First-principles data

formula, symmetry, functional, remark, result, expt.
potassium tetrabromopalladate, P4/mmm, HSE, -, electronic dielectric constant 2.98; refr. index 1.73; birefringence magnitude 0.216; below-gap reflectance 0.071; α_e 21.6 Å³ per formula unit, -
lanthanum dititanate pyrochlore, -, HSE, -, electronic dielectric constant 5.04; refr. index 2.24; birefringence magnitude 0.000; below-gap reflectance 0.147; α_e 19.4 Å³ per formula unit, -
Ag2 As1 Cu1 S4, I-4, r²SCAN, -, electronic dielectric constant 9.96; ionic part of the relative permittivity 2.49; refr. index 3.16; birefringence magnitude 0.095; below-gap reflectance 0.269; α_e 30.0 Å³ per formula unit, -
A-site-ordered spinel CuInCr4Se8, -, r2SCAN+U and HSE06, -, electronic dielectric constant 9.75; ionic part of the relative permittivity 1.80; refr. index 3.12; birefringence magnitude 0.000; below-gap reflectance 0.265; α_e 53.9 Å³ per formula unit, -
SrErCuS3, Cmcm, r²SCAN, -, electronic dielectric constant 6.00; ionic part of the relative permittivity 8.48; refr. index 2.45; birefringence magnitude 0.174; below-gap reflectance 0.176; α_e 19.2 Å³ per formula unit, -
Cd4OS3, Pmn21, HSE, -, electronic dielectric constant 5.13; refr. index 2.26; birefringence magnitude 0.030; below-gap reflectance 0.150; α_e 25.1 Å³ per formula unit, -
K3LuV2O8, P-3m1, r²SCAN, -, electronic dielectric constant 3.23; ionic part of the relative permittivity 10.4; refr. index 1.80; birefringence magnitude 0.017; below-gap reflectance 0.081; α_e 22.7 Å³ per formula unit, -
Ga1 In1 Se4 Zn1, I-4, r2SCAN and r2SCAN+rVV10, -, electronic dielectric constant 6.92; ionic part of the relative permittivity 3.17; refr. index 2.63; birefringence magnitude 0.016; below-gap reflectance 0.202; α_e 27.9 Å³ per formula unit, -
Cu1 Ga1 Se3 Zn1, Cm, r²SCAN, -, electronic dielectric constant 8.58; ionic part of the relative permittivity 2.71; refr. index 2.93; birefringence magnitude 0.039; below-gap reflectance 0.241; α_e 22.7 Å³ per formula unit, -
O8 Se1 Te3, P-1, HSE, -, electronic dielectric constant 4.48; refr. index 2.12; birefringence magnitude 0.115; below-gap reflectance 0.128; α_e 22.4 Å³ per formula unit, -
Ca1 Mg1 Te2, R-3m, r2SCAN and r2SCAN+rVV10, -, electronic dielectric constant 6.60; ionic part of the relative permittivity 8.35; refr. index 2.57; birefringence magnitude 0.009; below-gap reflectance 0.193; α_e 18.0 Å³ per formula unit, -
magnesium orthosilicate, Cmc2_1, r²SCAN, -, electronic dielectric constant 3.08; ionic part of the relative permittivity 12.0; refr. index 1.76; birefringence magnitude 0.037; below-gap reflectance 0.075; α_e 5.94 Å³ per formula unit, "Mg2SiO4 (forsterite, Pnma): size of the birefringence 0.035 (at 589 nm, gamma minus alpha); Mg2SiO4 (olivine): refractive index 1.651 (at 589 nm, mean index)"
double perovskite calcium orthotellurate, -, r²SCAN, -, electronic dielectric constant 3.43; ionic part of the relative permittivity 10.3; refr. index 1.85; birefringence magnitude 0.021; below-gap reflectance 0.089; α_e 13.9 Å³ per formula unit, -
Ga1 In1 S3, Cmc2_1, HSE, -, electronic dielectric constant 5.71; refr. index 2.39; birefringence magnitude 0.283; below-gap reflectance 0.168; α_e 16.2 Å³ per formula unit, -
hexagonal barium fluoride, -, r²SCAN, has imaginary modes, electronic dielectric constant 2.59; refr. index 1.61; birefringence magnitude 0.050; below-gap reflectance 0.054; α_e 4.17 Å³ per formula unit; maximum polar-mode LO frequency ω_LO 404 cm-1, "BaF2 (Fm-3m): refractive index 1.48; BaF2 (fluorite, Fm-3m): electronic permittivity 2.15 (298 K), zone-centre LO phonon 326 cm⁻¹ (298 K)"
Fe4 Mg3 O24 V6, P-1, HSE, -, electronic dielectric constant 4.16; refr. index 2.04; birefringence magnitude 0.075; below-gap reflectance 0.117; α_e 56.5 Å³ per formula unit, -
LiZr2(PO4)3, R-3c, HSE, -, electronic dielectric constant 2.77; refr. index 1.66; birefringence magnitude 0.010; below-gap reflectance 0.062; α_e 21.9 Å³ per formula unit, -
Li3AlF6, Pna21, HSE, -, electronic dielectric constant 1.91; refr. index 1.38; birefringence magnitude 0.009; below-gap reflectance 0.026; α_e 5.19 Å³ per formula unit, refractive index 1.3714
Ba1 Cu1 O7 P2, P-1, HSE, -, electronic dielectric constant 2.87; refr. index 1.69; birefringence magnitude 0.112; below-gap reflectance 0.066; α_e 13.1 Å³ per formula unit, -
Sr2ScF7, P21/c, r²SCAN, -, electronic dielectric constant 2.36; ionic part of the relative permittivity 6.27; refr. index 1.54; birefringence magnitude 0.008; below-gap reflectance 0.045; α_e 10.1 Å³ per formula unit, -
LaMnTeO6, C2/c, HSE, -, electronic dielectric constant 3.83; refr. index 1.96; birefringence magnitude 0.181; below-gap reflectance 0.105; α_e 14.2 Å³ per formula unit, -
CsFeF3, C2/c, r2SCAN+U and HSE06, -, electronic dielectric constant 2.45; ionic part of the relative permittivity 4.27; refr. index 1.57; birefringence magnitude 0.007; below-gap reflectance 0.049; α_e 6.36 Å³ per formula unit, -
N3 Sc2 Y1, P-3m1, HSE, -, electronic dielectric constant 8.40; refr. index 2.90; birefringence magnitude 0.014; below-gap reflectance 0.237; α_e 12.7 Å³ per formula unit, -
Rb2KNiF6, I4/mmm, r2SCAN+U and HSE06, has imaginary modes, electronic dielectric constant 2.21; ionic part of the relative permittivity 4.91; refr. index 1.49; birefringence magnitude 0.021; below-gap reflectance 0.038; α_e 11.4 Å³ per formula unit, -